[DFT-PBEsol] ZrTaWC3 (space group P-3m1), -0.8% uniaxial strain along [1-100]: volume = 11.2 Å³ per atom